Simulation summary

DFT (r2SCAN) predicts that Sr2CuH2Se4O12 (P-1, triclinic) has a formation energy of -1.45 eV/atom. r2SCAN+rVV10 predicts that ThBa3Se7 (Imm2, orthorhombic) has a formation energy of -1.92 eV/atom. r2SCAN+rVV10 predicts that BiBa4PO (I4mm, tetragonal) has a formation energy of -1.72 eV/atom. r2SCAN+rVV10 predicts that CdMgSeS (P3m1, trigonal) has a formation energy of -1.15 eV/atom. DFT (r2SCAN) predicts that ZrMgO3 (R-3, rhombohedral) has a formation energy of -3.36 eV/atom. r2SCAN+rVV10 predicts that AgYSrTe2Se (Cmcm, orthorhombic) has a formation energy of -1.53 eV/atom. r2SCAN+U gives CoBa2O4 (P2_1/c, monoclinic) a formation energy of -2.26 eV/atom. DFT (r2SCAN) gives ZnCN2 (R-3m, rhombohedral) a formation energy of -0.10 eV/atom. DFT (r2SCAN) gives IrCr3N (Pm-3m, cubic) a formation energy of -0.35 eV/atom. r2SCAN+rVV10 predicts that GaCl2 (Pnna, orthorhombic) has a formation energy of -1.23 eV/atom. In the lab, it shows a formation enthalpy of -168.2 kcal/mol for Ga2Cl4. r2SCAN+U gives FeP2O7 (P2_1/m, monoclinic) a formation energy of -2.05 eV/atom. r2SCAN+rVV10 gives VS2 (Fmm2, orthorhombic) a formation energy of -1.05 eV/atom. DFT (r2SCAN) predicts that ZnGeAsP (Cc, monoclinic) has a formation energy of -0.26 eV/atom. DFT (r2SCAN) predicts that PdY2BaO5 (P4/mbm, tetragonal) has a formation energy of -2.96 eV/atom. DFT (r2SCAN) gives Ti3AlC (Pm-3m) a formation energy of -0.67 eV/atom. DFT (r2SCAN) predicts that HfMg6O8 (Fm-3m, cubic) has a formation energy of -3.02 eV/atom. r2SCAN+rVV10 gives Ca2Ba2As2O (I4/mmm, tetragonal) a formation energy of -2.00 eV/atom. r2SCAN+rVV10 predicts that ScAuTe2 (P-42_1m, tetragonal) has a formation energy of -0.86 eV/atom. r2SCAN+rVV10 predicts that In2S3 (Cm, monoclinic) has a formation energy of -0.74 eV/atom. Experimentally, In2S3 (SOL-A) has a formation enthalpy of -85 kcal/mol (298 K). DFT (r2SCAN) gives Pt3Sr2O8 (R-3m, rhombohedral) a formation energy of -1.49 eV/atom. DFT (r2SCAN) gives cubic perovskite NbSrO3 a formation energy of -3.09 eV/atom. DFT (r2SCAN) gives Sc5La3O12 (Ia-3d, cubic) a formation energy of -3.76 eV/atom. DFT (r2SCAN) gives BaZnO2 (Pnma) a formation energy of -2.22 eV/atom. r2SCAN+U gives FeSr4SbO8 (Cmmm, orthorhombic) a formation energy of -2.65 eV/atom.